Calculated properties

1. clean Ru(0001), C atom (in C14H18Ru; bonded to 2 H and 2 C; one of 2 alike) of reacted Ru(EtCp)2 (rearranged), 0.99 nm⁻² coverage: PBEsol ΔSCF on r2SCAN+rVV10 geometries (remark: not checked against measurements; other products may be lower; the hole is probably overscreened in this small cell; a charge-transfer final state, so the main line may lie higher) core-level C 1s binding-energy shift (relative to C bonded to 2 H and 2 C in gaseous Ru(EtCp)2, after adding the adsorbate-free surface's work function) 0.26 eV
2. bare β-Si3N4(0001), C atom (bonded to N and 3 C; C-N 1.51 Å, C-C 1.52 to 1.53 Å) of intact adsorbed SiH2(NHtBu)2, coverage 0.67 per nm²: HSE06 ΔSCF on r2SCAN+rVV10 geometries (remark: not checked against measurements; the surface is metastable, as it has a lower form; partly dissociated, with a bond stretched by over 18%; at best metastable, as a reacted form is lower) core-level C 1s binding-energy shift (relative to C bonded to N and 3 C in gaseous SiH2(NHtBu)2) 0.20 eV
3. OH-terminated m-HfO$_2$($\bar{1}$11) (terminal OH: 2.3 nm⁻², bridging OH: 2.3 nm⁻²), C atom (in C6H16HfN2; bonded to 3 H and N; C-N 1.45 Å) of the adsorbed product of the step O-H* + O-Hf(NEtMe)3* → (O)2Hf(NEtMe)2* + HNEtMe (earlier: Hf(NEtMe)4 binds at O-H and loses NEtMe as HNEtMe), 0.76 nm⁻² coverage: PBEsol ΔSCF on r2SCAN+rVV10 geometries (remark: not checked against measurements; the product may have lower forms) core-level C 1s binding-energy shift relative to C bonded to 3 H and N in gaseous Hf(NEtMe)4, a mean over 4 such atoms -0.20 eV
4. am-SiO$_2$ with a surface OH concentration of 4.1 per nm², C atom (in a molecule with no bond to the surface; bonded to H and 2 C; one of 3 alike) of intact adsorbed pyridine, 0.69 nm⁻² coverage: HSE06 ΔSCF on r2SCAN+rVV10 geometries (remark: not checked against measurements; one small patch, and a learned potential made the glass; the surface is metastable, as it has a lower form) C 1s core-electron binding-energy shift relative to C bonded to H and 2 C in pyridine vapor, mean over 3 such atoms -0.25 eV